DFT results

[r2SCAN+rVV10] otherwise clean GaAs(001)-c(4×4)α, reaction C2H5* → H* + C2H4(g) (β-hydride elimination; the group's β H atom goes to a surface Ga atom that is two bonds from its site) at the two atoms of one dimer (Ga-C2H5 and bare As), for the centre dimer of a block in a cell of 1.28 nm²: transition-state interatomic distance of the H–Ga bond made in the reaction = 1.62 Å, d(C–H) at the TS (bond cleaved) = 1.91 Å, transition-state interatomic distance of the Ga–C bond broken in the reaction, smaller of two values = 2.27 Å, transition-state interatomic distance of the Ga–C bond broken in the reaction, larger of two values = 3.17 Å, νi(TS), lower bound = 441 cm-1
[r2SCAN+rVV10] otherwise clean GaN(10-10), reaction C2H5* → H* + C2H4(g) (β-hydride elimination; the group's β H atom goes to a surface Ga atom that is two bonds from its site) at two bonded surface atoms (Ga-C2H5 and N-H), 1.32 nm² cell: transition-state interatomic distance of the H–Ga bond made in the reaction = 1.58 Å, d(C–H) at the TS (bond cleaved) = 2.08 Å, transition-state interatomic distance of the Ga–C bond broken in the reaction, smaller of two values = 2.21 Å, transition-state interatomic distance of the Ga–C bond broken in the reaction, larger of two values = 2.98 Å, νi(TS), lower bound = 229 cm-1